When a Mo atom (in C12H11Mo; bonded to H and 9 C, and to 3 Mo of the surface) of reacted Mo(C6H6)2 (split into C12H11Mo (on Mo) and H (on Mo)) on bare Mo(110) (coverage 0.89 per nm²) is calculated with RPBE ΔSCF on r2SCAN+rVV10 geometries (remark: its lab check passed, but had no case like this; other products may be lower; less sure for a transition metal in a compound), the Mo 3d5/2 core-level binding energy (CLBE, Fermi-level reference, aligned to one measured peak) is 227.94 eV and the Mo 3d5/2 binding energy shift relative to the substrate peak is 0.04 eV. When a Mo atom (in Cl2H2MoNO; bonded to O, N and 2 Cl, and to O of the surface) of the adsorbed product of the step O-MoOCl3* + NH3 → O-MoOCl2(NH2)* + HCl (earlier: MoOCl4 binds at O-H and loses Cl as HCl) on (101) face of alpha-cristobalite SiO2 carrying 4.9 hydroxyls per square nanometre as single silanols (at a coverage of 0.61/nm²) is calculated with r2SCAN ΔSCF on r2SCAN+rVV10 geometries (remark: its lab check passed, but had no case like this; its calibration, in a metal, may not carry over; the product may have lower forms; less sure, as electrons probably drifted into a level that the hole pulls down; functionals disagree widely; less sure for a transition metal in a compound), the Mo 3d5/2 core-electron binding energy (CEBE) from the adsorbate-free substrate's vacuum level on a scale anchored to one measured line is 238.85 eV. We ran r2SCAN ΔSCF on r2SCAN+rVV10 geometries on a Mo atom (bonded to 2 O and 2 Cl, and to 2 Si and 2 Ni of the surface) of intact adsorbed MoO2Cl2 on pristine NiSi(010) in the Pnma setting with b as the smallest lattice parameter (at a coverage of 0.89/nm²) (remark: its lab check passed, but had no case like this; the thin slab distorts; the surface is metastable, as it has a lower form; its calibration, in a metal, may not carry over; less sure for a transition metal in a compound) and found that its Mo 3d5/2 core-level binding energy (CLBE, Fermi-level reference, aligned to one measured peak) is 228.84 eV. We ran r2SCAN ΔSCF on r2SCAN+rVV10 geometries on a Mo atom (in ClMoO2; bonded to 2 O and Cl, and to Al of the surface) of the adsorbed product of the step MoO2Cl2 → MoO2Cl* + Cl* on clean Al(111) (at a coverage of 0.91/nm²) (remark: its lab check passed, but had no case like this; not fully relaxed in its magnetic state; its calibration, in a metal, may not carry over; the product may have lower forms; less sure for a transition metal in a compound) and found that its Mo 3d5/2 core-level binding energy (CLBE, Fermi-level reference, aligned to one measured peak) is 228.84 eV. When a Mo atom (in ClMoO2; bonded to 2 O and Cl, and to Cu of the surface) of reacted MoO2Cl2 (split into ClMoO2 (on Cu) and Cl (on Cu)) on bare Cu(100) (coverage 0.99 per nm²) is calculated with RPBE ΔSCF on r2SCAN+rVV10 geometries (remark: its lab check passed, but had no case like this; its calibration, in a metal, may not carry over; other products may be lower; less sure for a transition metal in a compound), the Mo 3d5/2 core-level binding energy (CLBE, Fermi-level reference, aligned to one measured peak) is 229.20 eV. We ran r2SCAN ΔSCF on r2SCAN+rVV10 geometries on a Mo atom (bonded to 6 F, and to N of the surface) of intact adsorbed MoF6 on bare TiN (100) substrate (at a coverage of 0.86/nm²) (remark: its lab check passed, but had no case like this; its calibration, in a metal, may not carry over; less sure for a transition metal in a compound) and found that its Mo 3d5/2 core-level binding energy (CLBE, Fermi-level reference, aligned to one measured peak) is 230.12 eV. We ran r2SCAN ΔSCF on r2SCAN+rVV10 geometries on a Mo atom (bonded to 6 F) of intact adsorbed MoF6 on clean Co(0001) (at a coverage of 1.19/nm²) (remark: its lab check passed, but had no case like this; its calibration, in a metal, may not carry over; at best metastable, as a reacted form is lower; about the mean of a spin-split line; less sure for a transition metal in a compound) and found that its Mo 3d5/2 core-level binding energy (CLBE, Fermi-level reference, aligned to one measured peak) is 229.88 eV.